crystal, symmetry, functional, bulk modulus [GPa]
Sc2GaAlO6, R3, MACE-MPA-0 (machine-learned potential), 175
Al₂Ga₄PAs₅, P3m1, MACE-MPA-0 (machine-learned potential), 76